With LDA on r2SCAN+rVV10 geometries, we obtain for a free-standing (001) film of 6 cation layers cut from tetragonal (P42/nmc) HfO2 (indexed on a 3.6 × 3.6 × 5.2 Å cell, with 2 × (O replaced by NH) on each face per 25 Å² cell) (remark: not checked against measurements; it may have no barrier to the lower form; only metastable) a surface energy σ (mean of both faces, relative to the crystal and free NH3 and H2O at 0 K) of 3.01 J/m2, a ΔE vs. bulk m-phase (P21/c) and free NH3 and H2O at 0 K of 909.9 meV per cation and an E_sub per O replaced by NH (referenced to the clean slab, NH3 consumed, H2O formed, negative if favored) of 0.999 eV.
With PBEsol on r2SCAN+rVV10 geometries, we obtain for a free-standing (111) slab of polar orthorhombic (Pca21) Hf0.5Zr0.5O2 with 2 cation layers (polarized along c, alternating planes of hafnium and zirconium, F⁻ attached to the positive face and fluorine substituted for oxygen on the negative face, 1 of each per 45 Å²) (remark: not checked against measurements) a surface energy σ (mean of both faces, relative to the crystal and free HF and H2O at 0 K) of 0.79 J/m2, a ΔE vs. bulk m-phase (P21/c) and free HF and H2O at 0 K of 611.2 meV per cation, a total energy of the corresponding bulk phase relative to the bulk m-phase (P21/c) of 55.2 meV per cation, an energy change relative to the clean slab per surface charge pair added, with HF uptake and H2O release (negative if favourable) of -2.559 eV and a vacuum level of the positively polarized surface relative to the negatively polarized surface of 0.49 eV.
Calculations on a free-standing (100) film of 8 cation layers cut from tetragonal (P42/nmc) ZrO2 (indexed on a 3.6 × 3.6 × 5.2 Å cell, with 1 NH3 taken up on each face per 37 Å² cell) with one-shot HSE06 on r2SCAN+rVV10 orbitals and geometries (remark: not checked against measurements; it may have no barrier to the lower form; only metastable) yield a surface energy σ (mean of both faces, relative to the crystal and free NH3 at 0 K) of 0.96 J/m2 and an E − E_ref (ref.: bulk monoclinic P21/c with isolated NH3 at 0 K) of 377.4 meV per cation.